hybrid DFT (HSE06) run on cubic In2O3, silicon in an interstitial position (Si(i)), in the most stable geometry along its diffusion pathway (remark: not checked against measurements) finished: relaxation volume ΔV_rel of the +4 charge state, Fermi energy at the valence band edge = 26.2 Å³, ΔV_rel (q = +4, E_F = E_C) = 49.9 Å³
ωB97M(2)//PBE0-D3(BJ) run on gaseous ReBr3 finished: relative energy of the triplet spin state with respect to the quintet = 21.6 kJ/mol, energy of the broken-symmetry singlet relative to the quintet = 54.8 kJ/mol
r²SCAN ΔSCF on r²SCAN+rVV10 geometries run on α-cristobalite SiO2 (101) with silanol number α_OH = 4.9 nm⁻² (single silanols), C atom (bonded to 2 H, O and C; one of 5 alike) of intact adsorbed Nb(OEt)5, surface coverage 0.61 nm⁻² (remark: its lab check passed, but had no case like this) finished: C 1s core-level binding energy (CLBE, from the surface's pre-adsorption vacuum level, aligned to one measured peak) = 291.48 eV
DFT (PBEsol) run on a single W adatom on diamond(111), with one H on each top C atom (remark: the same calculation in r2SCAN+rVV10 missed its lab check on metal adatoms; a lower site between the capping atoms may have been missed) finished: E_ads (vs. isolated atom, negative = bound) = -0.328 eV
LAK run on HfRhSn in P-62c, at the r2SCAN equilibrium geometry finished: ρλ along the a axis at constant λ = 85.8 ×10⁻¹⁶ Ω m², ρ₀λ product along c (constant mean free path approximation) = 17.2 ×10⁻¹⁶ Ω m², ρλ product (constant mean free path, from the direction-averaged conductivity) = 36.8 ×10⁻¹⁶ Ω m²
r²SCAN-D4//ωB97X-D3(BJ) run on formation of the MoI4⁺/I⁻ ion pair in electron collisions with free MoI5 molecules (remark: not checked against measurements) finished: thermochemical threshold E_th(0 K) = 5.48 eV
r²SCAN+rVV10//rev-vdW-DF2 run on CH3C(CH)CH3 on Ru(10-11) (remark: the same calculation in rev-vdW-DF2 missed its lab check) finished: formation energy relative to CH4(g) and H2(g) = 2.14 eV
HSE06 on r²SCAN geometries run on amorphous ternary oxide containing indium and gallium in a mole ratio of 1 to 2, O atom (bonded to 3 Ga; 2.65 Å from the defect) at interstitial H (charge -1; as H on metal; nearest metals Ga at 1.5 Å, Ga at 2.2 Å, Ga at 2.8 Å, Ga at 3.1 Å and Ga at 3.7 Å) (remark: such values missed their lab check; a learned potential made the glass; usually not the lowest form at this charge; includes a lasting rearrangement of the glass) finished: electric quadrupole coupling constant C_Q of the O-17 nucleus = 5.34 MHz
DFT (r2SCAN) run on baddeleyite-type HfO2, pair made of oxygen-site nitrogen and hafnium-site indium (N(O)–In(Hf)), charge +1, at a 3-fold site of O, C1 symmetry, atom: the defect's N, with 1 O and 2 Hf as neighbours finished: Einstein frequency along the stiffest axis (all other atoms fixed) = 761 1/cm, middle principal Einstein frequency of the atom with the rest of the lattice held fixed = 585 1/cm, lowest principal Einstein frequency of the atom with the rest of the lattice held fixed = 348 1/cm
harmonic transition-state theory on RPBE//rev-vdW-DF2 run on the reaction COOH* → CO2* + H* on Ni/Si-terminated NiSi(010) (axes b < a < c) finished: log10 k_f(200 °C) in s⁻¹ = 8.6, log10 k_f(300 °C) in s⁻¹ = 9.3, log10 k_f(400 °C) in s⁻¹ = 9.9, log10 of the reverse rate coefficient in s⁻¹ per surface site at 300 °C, for unit coverages of the reacting species = 3.0
HSE06-D3(BJ)//r²SCAN+rVV10 run on H-terminated Si(001)-(2×1) except at the reaction site, reaction SnCl4(g) → SnCl3* + Cl* (dissociative adsorption) at the two atoms of one dimer (bare Ge and bare Ge), 2.36 nm² surface cell (remark: not checked against measurements) finished: reaction energy relative to the separated reactants = -2.94 eV
DD-RSH-CAM run on ordered PbZr0.5Ti0.5O3 in R3m, phosphorus in an interstitial position (P(i)) (remark: a lower state may be missing; an unsure finite-size correction; this method missed its lab check) finished: (3+/5+) CTL above the VBM = 2.29 eV, (3+/5+) CTL below the CBM = 2.10 eV
PBEsol on HSE06 geometries run on Si, native silicon interstitial (Si(i)), charge -1, spin 1/2, about C2v symmetry, nucleus: Si with 4 Si at 2.34 to 2.35 Å, 3.98 Å from the atom with the most spin, mean of 4 alike (remark: probably depends on the cell's size; sensitive to the k-mesh; the isotropic part lacks core polarization) finished: isotropic part of the ²⁹Si hyperfine tensor = -37.8 MHz, ²⁹Si dipolar hyperfine coupling T (A∥ = a_iso + 2T) = -0.38 MHz
HSE06 on r²SCAN geometries run on amorphous ternary oxide containing gallium and zinc in a mole ratio of 1 to 2, O atom (bonded to 2 Ga and 1 Zn; 2.84 Å from the defect) at an O vacancy holding one H (charge -1; as H on metal; the missing O was bonded to 2 Ga and 2 Zn; nearest metals Ga at 1.8 Å, Zn at 2.6 Å, Zn at 2.8 Å, Zn at 3.3 Å and Zn at 3.4 Å) (remark: such values missed their lab check; a learned potential made the glass; metals trap two of the electrons, and in HSE06 such forms are almost never as stable as charge +1; includes a lasting rearrangement of the glass) finished: electric quadrupole coupling constant C_Q of the O-17 nucleus = 5.26 MHz
ωB97M-V//ωB97X-D3(BJ) run on the gas-phase abstraction Ir(MeCp)(chd) + NH2 → Ir(cyclo[CH2CHCHCHCHCH])(MeCp) + NH3, chd: 1,3-cyclohexadiene finished: Eckart tunneling correction factor for the highest transition state at 100 °C = 4.1, Eckart tunneling correction factor for the highest transition state at 200 °C = 2.5, Eckart tunneling correction factor for the highest transition state at 300 °C = 1.9, Eckart tunneling correction factor for the highest transition state at 400 °C = 1.6
transition-state theory on rev-vdW-DF2//r²SCAN+rVV10 run on a-Si3N4 surface bearing 4.3 NH2 groups and 4.3 NH groups per nm², reaction N-H* + MoO2Cl2 → N-MoO2Cl* + HCl at a full inhibitor layer of trichloro(propyl)silane (bound by Si(nPr)Cl3 + H* → SiC3H7Cl2* + HCl; 2.6 per nm²), less one molecule per cell,, surface cell area 1.16 nm², p = 10 Pa (remark: not checked against measurements; from a constrained structure, not a true saddle; its edge-sharing tetrahedra may be unusually reactive; one patch of a glass that a learned potential made; the slab has a lower form; with estimated vibrations) finished: Arrhenius activation energy for reaction from the adsorbed state (400 °C) = 1.00 eV, log10[k(400 °C)/s⁻¹] for the adsorbed precursor state reacting = 4.9, log10 of the reactive sticking coefficient at 400 °C = -9.1